Computed values

| Formula | Space group | System | Functional | Surface energy [J m-2] |
|---|---|---|---|---|
| Ta11W | Cmmm | (010) surface, 6.9 Å film | PET-OMat-S (machine-learned potential) | 2.3 |